According to optB88-vdW on rev-vdW-DF2 geometries, an ordered monolayer of the carboxylic acid C7HF5O2 (R-COOH → RCOO* + ½ H2, R = pentafluorophenyl) on clean Au(111) single-crystal surface (3.43 molecules per square nanometre, with 2 in the computational cell) (remark: not checked against measurements; noisy by about 0.05 eV; without the herringbone reconstruction) has a work function of the bare surface of 5.50 eV.